Y5RuSb2 in Pnma
functional: r2SCAN+rVV10
density of electronic states at εF: 0.73 per eV per atom